DFT results

tetragonal BaHfN₂ [No. 129] / hybrid DFT (HSE06) / formation enthalpy -1.40 eV atom⁻¹
titanite-type CaAlTaO₅ / hybrid DFT (HSE06) / formation enthalpy -3.16 eV atom⁻¹
TiCl3 [P6322] / DFT-PBE / formation enthalpy -1.55 eV atom⁻¹; vs experiment: TiCl3 (phase not stated): formation enthalpy = -172.3 kcal/mol (298 K, reduction equilibria)
tetragonal MgNiSi [No. 91], NM calculation / DFT (r2SCAN) / formation enthalpy -0.41 eV atom⁻¹
triclinic Na₂CdS₂ [No. 2] / DFT (r2SCAN) / formation enthalpy -1.01 eV atom⁻¹
orthorhombic CsSi₂O₃N [No. 24] / r2SCAN+rVV10 / formation enthalpy -2.48 eV atom⁻¹
rhombohedral LiFeF₄ [No. 148] / DFT (r2SCAN) / formation enthalpy -2.76 eV atom⁻¹
trigonal Ge₂MoCl₇ [No. 143] / r2SCAN+D4 / formation enthalpy -0.97 eV atom⁻¹
tetragonal Ag₂CdSnTe₄ [No. 121] / r2SCAN+rVV10 / formation enthalpy -0.22 eV atom⁻¹
orthorhombic Sc₂Ni₂Si [No. 71] / DFT (r2SCAN) / formation enthalpy -0.72 eV atom⁻¹
cubic Cs₂Se [No. 225] / DFT-PBE / formation enthalpy -1.08 eV atom⁻¹
monoclinic ordered Cs₀.₂Li₀.₈Cl [No. 10] / DFT-PBE / formation enthalpy -1.82 eV atom⁻¹